First-principles data

compound  space group  case  method  remark  result
Fe2Co3Ge  P-3m1  -  PBEsol+DMFT  -  largest paramagnetic-state d-shell local moment at long times 2.556 μB; maximum instantaneous local moment of a d shell 2.765 μB
AgAu$_{2}$Ba$_{4}$CuO$_{8}$  #139  -  MACE-MPA-0 (machine-learned potential)  -  atomic volume 18 Å^3/atom
PtS$_{4}$Se$_{4}$Sn$_{3}$  #156  Sn$_{Se}^{0}$ center (site 4 of 4), 48 atoms per supercell, pure elements as reference  vdW-DF2  doubtful: it includes the strain energy of another functional's geometry  energy of formation 0.4 eV
SSe$_{3}$Y$_{2}$  #1  -  r2SCAN+D3(BJ)-ATM  -  ΔH$_{mix}$ relative to YS$_{2}$ (C2/m) and YSe$_{2}$ (C2/m) 18.85 meV per atom
MgTi4N5  Immm  (001) surface, 14.9 Å film  r2SCAN+rVV10  -  work function 3.3 eV
tetragonal cesium strontium chloride(100) surface  -  d$_{slab}$ = 7.8 Å  PBEsol+D4+SOC  -  surface energy per unit area 0.3 J/m²
RaF$_{2}$ (radium fluoride)  #225  (110) surface, d$_{slab}$ = 9.0 Å  HISS  -  calculated electronic band gap 7.7 eV
BrK$_{3}$O(100) surface  #127  d$_{slab}$ = 10.9 Å  DFT-PBEsol  -  surface energy per unit area 0.3 J/m²
AsLa$_{4}$Te$_{3}$(10$\bar{1}$0) surface  #166  d$_{slab}$ = 3.8 Å  DFT-r2SCAN  -  mean NN distance 3.044 Å; film thickness t from the outermost nuclear positions 5.405 Å; shortest nearest-neighbor distance 2.812 Å
Co$_{8}$MoTaTi$_{2}$  #25  Zr$_{Ti}$ center (next to 12 Co, 2 Ta and 2 Ti), on 1 of 4 sublattice sites  DFT (LDA)  doubtful  net spin magnetization integrated over the cell 0.000 μB
CaGaRhY(010) surface  #38  d$_{slab}$ = 8.1 Å  DFT-r2SCAN  -  mean NN distance 2.687 Å; film thickness t from the outermost nuclear positions 6.452 Å; shortest nearest-neighbor distance 2.431 Å
GaAsO$_{4}$ (gallium arsenate)  #20  (110) surface, d$_{slab}$ = 5.0 Å  DFT (LDA)  doubtful: it includes the strain energy of another functional's geometry  surface energy per unit area 0.5 J/m²